Computed values

Calculations on Ti(CH3)2Cp adsorbed on Si-terminated C49-TiSi2(021) (axes a < c < b) with rev-vdW-DF2 yield a nearest-neighbour Ti_ads–Si_surf distance of 2.57 Å, a nearest-neighbour C_ads–Si_surf distance of 1.96 Å, a largest Ti-C bond length inside the adsorbate of 2.57 Å and an adsorbate C–C bond length of 1.42 Å.

Calculations on TiI₄ adsorbed on the Si-terminated TiSi(210) surface (b < c < a) with rev-vdW-DF2 yield a nearest-neighbour Ti_ads–Si_surf distance of 2.48 Å, a minimum Ti-Ti bond length between adsorbate and surface of 3.12 Å, a nearest-neighbour I_ads–Ti_surf distance of 2.82 Å, a nearest-neighbour I_ads–Si_surf distance of 3.02 Å and a largest Ti-I bond length inside the adsorbate of 3.00 Å.

With rev-vdW-DF2, we obtain for Ti(CH₃NCH₂) adsorbed on the Si/Ti-terminated Ti₅Si₃(0001) surface a nearest-neighbour Ti_ads–Si_surf distance of 2.52 Å, a minimum Ti-Ti bond length between adsorbate and surface of 2.58 Å, a nearest-neighbour C_ads–Ti_surf distance of 2.28 Å, a nearest-neighbour H_ads–Ti_surf distance of 2.13 Å, a nearest-neighbour N_ads–Ti_surf distance of 2.12 Å and a largest C-H bond length inside the adsorbate of 1.13 Å.